First-principles data

Task: estimate the PBEsol on HSE06 geometries result for the B_N–Mg_B complex in h-BN in No. 194 (at the measured lattice, charge 0, spin 1/2, about C1 symmetry, nucleus: N with 3 B at 1.45 to 1.47 Å, 2.52 Å from the atom with the most spin) (remark: the sign means little, as η is near 1).
Answer: ¹⁴N nuclear quadrupole coupling constant 0.26 MHz

Task: estimate the r²SCAN on HSE06 geometries result for the point defect Tc_Al in wurtzite AlN in No. 186 (charge +1, spin 1/2, about Cs symmetry, nucleus: N with 3 Al at 1.90 to 1.92 Å and 1 Tc at 1.96 Å, 1.96 Å from the atom with the most spin, mean of 2 alike).
Answer: ¹⁴N nuclear quadrupole coupling constant -1.34 MHz and spin-up minus spin-down electron count in the atom's Voronoi cell 0.024 electrons

Q: What does r²SCAN on HSE06 geometries give for the point defect Ag_Si in β-Si3N4 (charge +1, spin 2, about Cs symmetry, nucleus: N with 2 Si at 1.69 to 1.71 Å and 1 Ag at 2.02 Å, 3.35 Å from the atom with the most spin, mean of 2 alike) (remark: the ground state is unsure)?
A: The ¹⁴N nuclear quadrupole coupling constant is 1.93 MHz and the spin-up minus spin-down electron count in the atom's Voronoi cell is 0.494 electrons.

Q: What does r²SCAN on HSE06 geometries give for Mn on Ga's site next to a vacancy of N in wurtzite GaN in P63mc (charge +3, spin 2, about Cs symmetry, nucleus: N with 1 Mn at 1.88 Å and 3 Ga at 1.93 to 1.99 Å, 1.88 Å from the atom with the most spin, mean of 2 alike)?
A: The ¹⁴N nuclear quadrupole coupling constant is -1.16 MHz and the spin-up minus spin-down electron count in the atom's Voronoi cell is 0.036 electrons.